First-principles data

Formula  System  Theory  e²Qq/h of ¹¹⁵In [MHz]  N↑ − N↓ in the atom's Voronoi cell [electrons]
c-In$_{2}$O$_{3}$  substitutional Mo on the In site, charge +1, spin 1, on the In site with 6 O at a mean 2.19 Å, about C2 symmetry, nucleus: In with 6 O at 2.17 to 2.26 Å, 3.82 Å from the atom with the most spin, mean of 2 alike  PBEsol on HSE06 geometries  153  0.006